Calculated properties

At the HSE06+D3 level, CIF<sub>3</sub> (Cmc2<sub>1</sub>, #36) (+0.75% equibiaxial strain in (010)) shows a cell volume per atom of 21.8 Å³/atom.
According to r2SCAN, Ni<sub>4</sub>ReY (F-43m, #216) (cell parameters taken from YMnNi<sub>4</sub>) has a magnetic moment per atom of 0.68 μB/atom.
At the PBEsol level, Al<sub>4</sub>CO<sub>4</sub> (Cmc2<sub>1</sub>, #36) shows a median energy of optical excitations of 8.780 eV.
At the r²SCAN+rVV10 level, ZnCo<sub>2</sub>RuSc<sub>4</sub> (R-3m, #166) shows a formation enthalpy of -0.37 eV per atom.
According to r2SCAN, Bi<sub>2</sub>O<sub>2</sub>S (Pnnm, #58) (+0.5% equibiaxial strain in (100)) (remark: doubtful) has a reciprocal of the direction-averaged inverse hole effective mass of 0.916 m_0.
At the optB88-vdW level, VMo<sub>2</sub>S<sub>4</sub>Se<sub>2</sub> (P3m1, #156) shows a magnetic moment per atom of 0.10 μB/atom.
At the r2SCAN level, HgNi<sub>2</sub>Sc<sub>3</sub> (P4/mmm, #123) shows a unit cell dimension a of 3.215 Å, a c-axis lattice parameter of 10.15 Å, a theoretical density of 7.170 g/cm^3 and a mean nearest-neighbor separation of 2.783 Å.
At the mBEEF level, AuCu3-type Al<sub>3</sub>Pu (+4.5% equibiaxial strain in (001)) shows a DOS within ~0.4 eV of E<sub>F</sub> of 1.044 states/eV per atom, a largest atomic spin magnetic moment of 5.457 μ_B, an E(ε) − E(0) of 37.77 meV per atom and a mean in-plane stress σ<sub>∥</sub> (positive = tensile) of 6.513 GPa.